Simulation summary

- the 180° domain wall on (11-20) in wurtzite LiI, the armchair inversion boundary, at +3% biaxial strain across the polar axis: GGA-PBEsol (remark: not checked against measurements) domain wall formation energy (DWE) 18.3 mJ/m², E$_{a}$ for one-step motion of the whole domain wall, per unit area 20.2 mJ/m², ΔP across the domain wall 39.3 μC cm⁻²
- MoOCl$_{4}$* on Mo(110): detailed balance with unit sticking on rev-vdW-DF2 (remark: this method missed its lab check on binding energies; some starts fell apart, so it may be short-lived) log10 of the rate constant for desorption in s⁻¹ at 200 °C -46.6, log10 of the rate constant for desorption in s⁻¹ at 300 °C -35.5, log10 of the rate constant for desorption in s⁻¹ at 400 °C -27.7
- amorphous-phase HfO$_{2}$, θ(F) = 6.7 nm⁻², etch step *HfF4 + *O + HF(g) + H2O(g) → *HfF4-F + *O-H + H2O(g) (HF splitting its H-F bond over HfF4 and O, with H2O as the proton's relay), at a site where one Hf atom starts bonded to O at 1.96, O at 2.03, O at 2.03, F at 2.16, F at 2.18, F at 2.25, F at 2.43 Å, 1.19 nm² cell: HSE06-D3(BJ)//r2SCAN+rVV10 (remark: not checked against measurements; a barrierless path may exist; a higher saddle may lie on the way; one patch of a glass that a learned potential made; one site of one small amorphous model; the saddle covers only a later part of the step; the surface is metastable, as it has a lower form) barrier height measured from the adsorbed state 0.23 eV, transition state energy with respect to the separated reactants -1.61 eV
- H-terminated Si(100)-(2×1) (one H per dimer atom) after addition of 0.8 HF per nm², recoil ejection of F from the surface, kick along the outward normal to the F atom, which has 1 F-Si bond to the surface and is outermost, 1.18 nm² cell at 0 K: r2SCAN+rVV10 on r2SCAN geometries (remark: the same calculation in r2SCAN missed its lab check on differences between elements' cohesive energies) vertical dissociation energy for removing a neutral fluorine atom at fixed geometry 6.00 eV